Computed values

polar orthorhombic (Pca21) Hf0.5Zr0.5O2 with Al on 6.25% of the cation sites and compensating vacancies on 1.56% of the O sites, stress-free, one quasi-random Hf15Zr15Al2O63 cell / r2SCAN+rVV10 / mean Al charge state from Bader partitioning, positive for electron loss 2.59 e / mean Hf charge state from Bader partitioning, positive for electron loss 2.73 e / mean Zr charge state from Bader partitioning, positive for electron loss 2.69 e / mean O charge state from Bader partitioning, positive for electron loss -1.37 e
O-doped zinc-blende Al₀.₇₅Sc₀.₂₅N with 6.25% anion substitution and compensating cation vacancies on 2.08% of cation sites, stress-free, Al₃₅Sc₁₂N₄₅O₃ SQS supercell, one configuration / r2SCAN+rVV10 / mean Al charge state from Bader partitioning, positive for electron loss 2.49 e / mean Sc charge state from Bader partitioning, positive for electron loss 1.88 e / mean N charge state from Bader partitioning, positive for electron loss -2.32 e / mean O charge state from Bader partitioning, positive for electron loss -1.68 e
Al₀.₇₅Sc₀.₂₅N with 8.33% cation-site Ga doping in the layered-hexagonal (h-BN-type) phase, layers held planar, film constrained in plane to the (0001) net of the wurtzite phase, equibiaxial strain +3%, alloy modeled by one Al₃₂Sc₁₂Ga₄N₄₈ SQS / r2SCAN+rVV10 / mean Al charge state from Bader partitioning, positive for electron loss 2.52 e / mean Ga charge state from Bader partitioning, positive for electron loss 1.70 e / mean Sc charge state from Bader partitioning, positive for electron loss 1.87 e / mean N charge state from Bader partitioning, positive for electron loss -2.29 e
wurtzite AlN with Ca on 16.7% of the cation sites and Si on 16.7% of the cation sites, (0001) film at +3% biaxial strain, one quasi-random Al32Ca8Si8N48 cell / r2SCAN+rVV10 / mean Al charge state from Bader partitioning, positive for electron loss 2.48 e / mean Ca charge state from Bader partitioning, positive for electron loss 1.44 e / mean Si charge state from Bader partitioning, positive for electron loss 3.10 e / mean N charge state from Bader partitioning, positive for electron loss -2.41 e
rock salt Al0.67Sc0.33N with Mg on 8.33% of the cation sites and Hf on 8.33% of the cation sites, stress-free, one quasi-random Al24Sc16Hf4Mg4N48 cell / r2SCAN+rVV10 / mean Al charge state from Bader partitioning, positive for electron loss 2.52 e / mean Sc charge state from Bader partitioning, positive for electron loss 1.89 e / mean Mg charge state from Bader partitioning, positive for electron loss 1.71 e / mean Hf charge state from Bader partitioning, positive for electron loss 2.38 e / mean N charge state from Bader partitioning, positive for electron loss -2.23 e
HfO₂ in the antipolar Pbca structure, dual-substituted on the cation sublattice with 3.12% Al and 3.12% Ta, stress-free, Hf₃₀AlTaO₆₄ SQS supercell, one configuration / r2SCAN+rVV10 / mean Al charge state from Bader partitioning, positive for electron loss 2.60 e / mean Hf charge state from Bader partitioning, positive for electron loss 2.73 e / mean Ta charge state from Bader partitioning, positive for electron loss 3.04 e / mean O charge state from Bader partitioning, positive for electron loss -1.37 e
O-doped wurtzite AlN with O on 12.5% of anion sites and charge-compensating vacancies on 4.17% of cation sites, fully relaxed Al₄₆N₄₂O₆ supercell / r2SCAN+rVV10 / mean Al charge state from Bader partitioning, positive for electron loss 2.51 e / mean N charge state from Bader partitioning, positive for electron loss -2.50 e / mean O charge state from Bader partitioning, positive for electron loss -1.74 e
Ca+Zr co-substituted Al₀.₇₅Sc₀.₂₅N in the zinc blende structure (cation site fractions: Ca 2.08%, Zr 2.08%), stress-free, Al₃₄Sc₁₂ZrCaN₄₈ SQS supercell, one configuration / r2SCAN+rVV10 / mean Al charge state from Bader partitioning, positive for electron loss 2.48 e / mean Sc charge state from Bader partitioning, positive for electron loss 1.86 e / mean Ca charge state from Bader partitioning, positive for electron loss 1.41 e / mean Zr charge state from Bader partitioning, positive for electron loss 2.27 e / mean N charge state from Bader partitioning, positive for electron loss -2.30 e
AlN with 8.33% cation-site In doping in the layered-hexagonal (h-BN-type) phase, layers held planar, film constrained in plane to the (0001) net of the wurtzite phase, equibiaxial strain -1%, alloy modeled by one Al₄₄In₄N₄₈ SQS / r2SCAN+rVV10 / mean Al charge state from Bader partitioning, positive for electron loss 2.52 e / mean In charge state from Bader partitioning, positive for electron loss 1.64 e / mean N charge state from Bader partitioning, positive for electron loss -2.45 e
layered hexagonal Al₀.₆₇Sc₀.₃₃N (layers constrained to be planar) doped with 18.8% Ca on the cation sublattice and charge-compensated by 6.25% vacancies on the N sublattice, stress-free, Al₂₃Sc₁₆Ca₉N₄₅ SQS supercell, one configuration / r2SCAN+rVV10 / mean Al charge state from Bader partitioning, positive for electron loss 2.48 e / mean Sc charge state from Bader partitioning, positive for electron loss 1.86 e / mean Ca charge state from Bader partitioning, positive for electron loss 1.41 e / mean N charge state from Bader partitioning, positive for electron loss -2.21 e
charge-compensated Al-doped tetragonal ZrO₂ (P42/nmc) with Al on 6.25% of cation sites and vacancies on 1.56% of O sites, film constrained in plane to the (001) net of the polar phase, biaxially strained by -2%, own lowest-energy orientation, alloy modeled by one Zr₃₀Al₂O₆₃ SQS / r2SCAN+rVV10 / mean Al charge state from Bader partitioning, positive for electron loss 2.59 e / mean Zr charge state from Bader partitioning, positive for electron loss 2.69 e / mean O charge state from Bader partitioning, positive for electron loss -1.36 e
sphalerite-type Al₀.₆₇Sc₀.₃₃N with 8.33% Be occupancy of the cation sites and 8.33% O occupancy of the anion sites, stress-free, Al₂₈Sc₁₆Be₄N₄₄O₄ SQS supercell, one configuration / r2SCAN+rVV10 / mean Al charge state from Bader partitioning, positive for electron loss 2.49 e / mean Sc charge state from Bader partitioning, positive for electron loss 1.87 e / mean Be charge state from Bader partitioning, positive for electron loss 1.73 e / mean N charge state from Bader partitioning, positive for electron loss -2.27 e / mean O charge state from Bader partitioning, positive for electron loss -1.62 e
tetragonal (P42/nmc) Hf0.5Zr0.5O2 with Al on 12.5% of the cation sites and compensating vacancies on 3.12% of the O sites, clamped to the polar phase's (111) plane at +2% biaxial strain, in its own lowest orientation, one quasi-random Hf14Zr14Al4O62 cell / r2SCAN+rVV10 (remark: the tetragonal cell is distorted, and is tetragonal only on average) / mean Al charge state from Bader partitioning, positive for electron loss 2.58 e / mean Hf charge state from Bader partitioning, positive for electron loss 2.73 e / mean Zr charge state from Bader partitioning, positive for electron loss 2.69 e / mean O charge state from Bader partitioning, positive for electron loss -1.39 e
wurtzite-type Al₀.₆₇Sc₀.₃₃N with yttrium substituted on 8.33% of the cation sites, (0001)-oriented film at +2% biaxial strain, single Al₂₈Sc₁₆Y₄N₄₈ special quasirandom structure / r2SCAN+rVV10 / mean Al charge state from Bader partitioning, positive for electron loss 2.49 e / mean Sc charge state from Bader partitioning, positive for electron loss 1.88 e / mean Y charge state from Bader partitioning, positive for electron loss 1.97 e / mean N charge state from Bader partitioning, positive for electron loss -2.24 e
NaCl-type Al₀.₆₇Sc₀.₃₃N with O substituting 12.5% of the anions, charge-balanced by vacancies on 4.17% of the cation sites, stress-free, Al₃₀Sc₁₆N₄₂O₆ SQS supercell, one configuration / r2SCAN+rVV10 / mean Al charge state from Bader partitioning, positive for electron loss 2.53 e / mean Sc charge state from Bader partitioning, positive for electron loss 1.92 e / mean N charge state from Bader partitioning, positive for electron loss -2.31 e / mean O charge state from Bader partitioning, positive for electron loss -1.57 e
wurtzite-type AlN with neodymium substituted on 8.33% of the cation sites, stress-free, Al₄₄Nd₄N₄₈ SQS supercell, one configuration / r2SCAN+rVV10 / mean Al charge state from Bader partitioning, positive for electron loss 2.49 e / mean Nd charge state from Bader partitioning, positive for electron loss 1.85 e / mean N charge state from Bader partitioning, positive for electron loss -2.44 e
(Zn, Si)-codoped w-AlN with Zn on 8.33% and Si on 8.33% of cation sites, (0001)-oriented film at +3% biaxial strain, single Al₄₀Zn₄Si₄N₄₈ special quasirandom structure / r2SCAN+rVV10 / mean Al charge state from Bader partitioning, positive for electron loss 2.50 e / mean Zn charge state from Bader partitioning, positive for electron loss 1.10 e / mean Si charge state from Bader partitioning, positive for electron loss 3.12 e / mean N charge state from Bader partitioning, positive for electron loss -2.43 e
In-doped rocksalt AlN with 4.17% of the cation sites substituted, stress-free, Al₄₆In₂N₄₈ SQS supercell, one configuration / r2SCAN+rVV10 / mean Al charge state from Bader partitioning, positive for electron loss 2.54 e / mean In charge state from Bader partitioning, positive for electron loss 1.76 e / mean N charge state from Bader partitioning, positive for electron loss -2.51 e
(Ca, Ti)-codoped w-AlN with Ca on 8.33% and Ti on 8.33% of cation sites, (0001)-oriented film at 0% biaxial strain, single Al₄₀Ca₄Ti₄N₄₈ special quasirandom structure / r2SCAN+rVV10 / mean Al charge state from Bader partitioning, positive for electron loss 2.49 e / mean Ca charge state from Bader partitioning, positive for electron loss 1.43 e / mean Ti charge state from Bader partitioning, positive for electron loss 2.05 e / mean N charge state from Bader partitioning, positive for electron loss -2.37 e
cation-deficient rocksalt AlN with 18.8% Ge and 6.25% compensating vacancies on the cation sublattice, stress-free, Al₃₆Ge₉N₄₈ SQS supercell, one configuration / r2SCAN+rVV10 / mean Al charge state from Bader partitioning, positive for electron loss 2.54 e / mean Ge charge state from Bader partitioning, positive for electron loss 2.19 e / mean N charge state from Bader partitioning, positive for electron loss -2.32 e
silicon-doped wurtzite AlN (6.25% of the cation sites) with 2.08% compensating cation vacancies, stress-free, Al₄₄Si₃N₄₈ SQS supercell, one configuration / r2SCAN+rVV10 / mean Al charge state from Bader partitioning, positive for electron loss 2.50 e / mean Si charge state from Bader partitioning, positive for electron loss 3.16 e / mean N charge state from Bader partitioning, positive for electron loss -2.49 e
wurtzite AlN co-doped with Be on 8.33% of cation sites and O on 8.33% of anion sites, stress-free, Al₄₄Be₄N₄₄O₄ SQS supercell, one configuration / r2SCAN+rVV10 / mean Al charge state from Bader partitioning, positive for electron loss 2.50 e / mean Be charge state from Bader partitioning, positive for electron loss 1.74 e / mean N charge state from Bader partitioning, positive for electron loss -2.50 e / mean O charge state from Bader partitioning, positive for electron loss -1.76 e
AlN with 50% cation-site Sc doping in the layered-hexagonal (h-BN-type) phase, layers held planar, film constrained in plane to the (0001) net of the wurtzite phase, equibiaxial strain 0%, alloy modeled by one Al₂₄Sc₂₄N₄₈ SQS / r2SCAN+rVV10 / mean Al charge state from Bader partitioning, positive for electron loss 2.51 e / mean Sc charge state from Bader partitioning, positive for electron loss 1.86 e / mean N charge state from Bader partitioning, positive for electron loss -2.19 e
Mg+Zr co-substituted AlN in the zinc blende structure (cation site fractions: Mg 16.7%, Zr 16.7%), stress-free, Al₃₂Mg₈Zr₈N₄₈ SQS supercell, one configuration / r2SCAN+rVV10 / mean Al charge state from Bader partitioning, positive for electron loss 2.48 e / mean Zr charge state from Bader partitioning, positive for electron loss 2.25 e / mean Mg charge state from Bader partitioning, positive for electron loss 1.69 e / mean N charge state from Bader partitioning, positive for electron loss -2.31 e
antipolar orthorhombic (Pbca) HfO2 with Al on 6.25% of the cation sites and compensating vacancies on 1.56% of the O sites, with the dopants filling adjacent cation planes in turn, normal to the polar phase's c axis, fully relaxed Hf₃₀Al₂O₆₃ supercell / r2SCAN+rVV10 / mean Al charge state from Bader partitioning, positive for electron loss 2.59 e / mean Hf charge state from Bader partitioning, positive for electron loss 2.73 e / mean O charge state from Bader partitioning, positive for electron loss -1.38 e
tetragonal (P42/nmc) ZrO2 with Al on 12.5% of the cation sites and compensating vacancies on 3.12% of the O sites, with the dopants filling adjacent cation planes in turn, normal to the polar phase's b axis, stress-free, Zr28Al4O62 cell / r2SCAN+rVV10 / mean Al charge state from Bader partitioning, positive for electron loss 2.58 e / mean Zr charge state from Bader partitioning, positive for electron loss 2.69 e / mean O charge state from Bader partitioning, positive for electron loss -1.38 e
wurtzite-type AlN with gallium substituted on 50% of the cation sites, stress-free, Al₂₄Ga₂₄N₄₈ SQS supercell, one configuration / r2SCAN+rVV10 / mean Al charge state from Bader partitioning, positive for electron loss 2.50 e / mean Ga charge state from Bader partitioning, positive for electron loss 1.66 e / mean N charge state from Bader partitioning, positive for electron loss -2.08 e
Mg+Hf co-substituted Al₀.₆₇Sc₀.₃₃N in the zinc blende structure (cation site fractions: Mg 2.08%, Hf 2.08%), stress-free, Al₃₀Sc₁₆HfMgN₄₈ SQS supercell, one configuration / r2SCAN+rVV10 / mean Al charge state from Bader partitioning, positive for electron loss 2.48 e / mean Sc charge state from Bader partitioning, positive for electron loss 1.86 e / mean Mg charge state from Bader partitioning, positive for electron loss 1.69 e / mean Hf charge state from Bader partitioning, positive for electron loss 2.29 e / mean N charge state from Bader partitioning, positive for electron loss -2.26 e
Al₀.₇₅Sc₀.₂₅N with 4.17% cation-site B doping in the layered-hexagonal (h-BN-type) phase, layers held planar, stress-free, Al₃₄Sc₁₂B₂N₄₈ SQS supercell, one configuration / r2SCAN+rVV10 / mean Al charge state from Bader partitioning, positive for electron loss 2.51 e / mean Sc charge state from Bader partitioning, positive for electron loss 1.88 e / mean B charge state from Bader partitioning, positive for electron loss 2.23 e / mean N charge state from Bader partitioning, positive for electron loss -2.34 e
wurtzite-type Al₀.₇₅Sc₀.₂₅N with lanthanum substituted on 16.7% of the cation sites, (0001)-oriented film at -3% biaxial strain, single Al₂₈Sc₁₂La₈N₄₈ special quasirandom structure / r2SCAN+rVV10 / mean Al charge state from Bader partitioning, positive for electron loss 2.48 e / mean La charge state from Bader partitioning, positive for electron loss 1.78 e / mean Sc charge state from Bader partitioning, positive for electron loss 1.87 e / mean N charge state from Bader partitioning, positive for electron loss -2.21 e
(Mg, Hf)-codoped w-AlN with Mg on 12.5% and Hf on 12.5% of cation sites, stress-free, Al₃₆Mg₆Hf₆N₄₈ SQS supercell, one configuration / r2SCAN+rVV10 / mean Al charge state from Bader partitioning, positive for electron loss 2.50 e / mean Hf charge state from Bader partitioning, positive for electron loss 2.33 e / mean Mg charge state from Bader partitioning, positive for electron loss 1.70 e / mean N charge state from Bader partitioning, positive for electron loss -2.37 e
(Mg, Ta)-codoped w-AlN with Mg on 16.7% and Ta on 8.33% of cation sites, stress-free, Al₃₆Mg₈Ta₄N₄₈ SQS supercell, one configuration / r2SCAN+rVV10 / mean Al charge state from Bader partitioning, positive for electron loss 2.50 e / mean Mg charge state from Bader partitioning, positive for electron loss 1.70 e / mean Ta charge state from Bader partitioning, positive for electron loss 2.50 e / mean N charge state from Bader partitioning, positive for electron loss -2.36 e